Co₇Ir in P4/mmm, No. 123 by r2SCAN meta-GGA -> DOS within ~0.2 eV of EF 0.904 states/eV per atom, spin polarization near EF -71.30 %, highest spin moment of any atom 1.969 Bohr magnetons